crystal, symmetry, case, functional, remark, electron affinity [eV]
(11-20)-oriented SrGeTeO6 surface, P312, d_slab = 10.2 Å, LDA, -, 5.25
(100)-oriented ordered HgS0.6Se0.4 surface, C2, d_slab = 18.9 Å, WC, -, 5.25
GaAl4PAs4, Cm, "(010) surface, 8.0 Å film", HISS, -, 3.97
(100)-oriented Cs2TeCl4Br2 surface, I4/mmm, d_slab = 7.5 Å, HISS, -, 3.38
(11-20)-oriented InAl4P3Sb2 surface, R3m, d_slab = 4.1 Å, r2SCAN, -, 3.61
(100)-oriented B2NP surface, P-4m2, d_slab = 13.0 Å, HISS, -, 4.30
CsBaIrH6, F-43m, "(110) surface, 8.8 Å film", vdW-DF, -, 1.40
lanthanum iodide, Cmcm, "2D sheet, 3 layers thick", LDA, -, 4.37
(010)-oriented ordered LiBr0.5I0.5 surface, Cm, d_slab = 10.8 Å, HSE06, -, 1.78
HgB2C8N8, P-3m1, "2D sheet, number of layers: 1", mTASK, -, 4.16
(100)-oriented CdSn4Te5 surface, I4/m, d_slab = 9.8 Å, MS1, -, 3.96
Tl2GeF6, Fm-3m, "(110) surface, 6.0 Å film", HSEsol, -, 2.55
(010)-oriented Pb2HgS2I2 surface, C2/m, d_slab = 4.4 Å, HSE06, -, 3.23
MgBeSe2, I-42d, "(110) surface, 4.0 Å film", HSE06, -, 2.54
(010)-oriented SmSeO3Cl surface, Pnma, d_slab = 7.1 Å, PBEsol, -, 6.37
lithium azide (LiN3), C2/m, "(010) surface, 8.2 Å film", optB86b-vdW, -, 2.06
(001)-oriented KHSe3 surface, P-1, d_slab = 18.9 Å, r2SCAN, -, 3.86
(100)-oriented ordered Sc0.2In0.8N surface, I4/m, d_slab = 14.6 Å, r2SCAN, -, 4.16
(100)-oriented rubidium iodate surface, Pmn21, d_slab = 12.6 Å, r2SCAN, -, 2.66
Pb2CdO2I2, C2/m, "sheet, 1 layer", HISS, -, 2.74
(100)-oriented SrTe2 surface, I4/mcm, d_slab = 3.5 Å, r2SCAN+SOC, -, 3.60
AlSiO3, -, "(10-10) film, about 8 Å thick (on the ordered crystal's own axes)", HSE06, -, 1.70
titanium dibromide, C2/m, "2D sheet, 3 layers thick", r2SCAN+rVV10+SOC, -, 4.24
(110)-oriented BeCdSe2 surface, I-42d, d_slab = 4.0 Å, PBEsol, -, 3.50
Zn3S2Te, Imm2, "(100) surface, 9.9 Å film", MS1, -, 3.33
(110)-oriented RbIn4I5 surface, I4/m, d_slab = 7.7 Å, PBEsol, -, 2.85
(110)-oriented ordered Hf0.5Ti0.5Te2 surface, Imma, d_slab = 11.0 Å, r2SCAN, -, 5.13
Mo2SSe2Te, -, 2D sheet, mTASK, doubtful, 3.24
(11-20)-oriented GaAl3P2As2 surface, P3m1, d_slab = 7.9 Å, LDA, -, 3.93
AgBiF4, I41md, "(110) surface, 10.8 Å film", HISS+SOC, -, 3.60
(010)-oriented InGa3N3As surface, Cm, d_slab = 5.2 Å, PBEsol, -, 4.74
K2LiInAs2, Cmce, "(110) surface, 9.9 Å film", PBEsol+D3(BJ), -, 2.48